First-principles data

GGA-PBEsol predicts that vanadium replacing Zr (8-fold site) in Zr3GeO8 (No. 121) (site fraction 1/6) has a net μ_spin per cell of 1 μB and a largest local spin magnetic moment μ_spin of 1.007 μB.
MS2 gives N replacing O (N_O) (next to 1 Co and 3 Cr) in CoMgCr4O8 (cobalt magnesium chromium oxide) (No. 216) (x_N = 6.25%) (remark: not the ground state) a net μ_spin per cell of 29 μB and a largest local spin magnetic moment μ_spin of 2.857 μB.
GGA-PBE predicts that S replacing As (S_As) (site 4 of 5) in Al7P2As5 (No. 160) (site fraction 1/15) (remark: doubtful) has a net μ_spin per cell of 0.101 μB and a largest local spin magnetic moment μ_spin of 0.004 μB.
vdW-DF-cx gives Sn substituting for Al (site 2 of 3) in Al3GaO6 (R3) (1 in 12) a net μ_spin per cell of 0.926 μB and a largest local spin magnetic moment μ_spin of 0.304 μB.
r²SCAN predicts that a neutral Ge vacancy (site 1 of 5) in SnGe5N8 (Pm) (28-atom cell) has a net μ_spin per cell of 4 μB and a largest local spin magnetic moment μ_spin of 0.726 μB.
PBEsol+D3(BJ) predicts that B replacing Si (B_Si) (site 4 of 4) in silicon(IV) oxide (No. 1) (site fraction 1/8) has a net μ_spin per cell of 1 μB and a largest local spin magnetic moment μ_spin of 0.456 μB.
PBEsol+D3 gives Cl replacing O (Cl_O) (site 2 of 2) in ordered Sr0.5Ca0.5Au2O4 (No. 82) (x_Cl = 6.25%) (remark: doubtful: the moment doesn't fit the electron count, so bands are partly filled on this k-mesh) a net μ_spin per cell of 0.804 μB and a largest local spin magnetic moment μ_spin of 0.170 μB.
RPBE gives a neutral vacant N site (Va_N) in ordered Sc0.5In0.5N (No. 166) (28-atom supercell) (remark: doubtful) a net μ_spin per cell of 0.281 μB and a largest local spin magnetic moment μ_spin of 0.027 μB.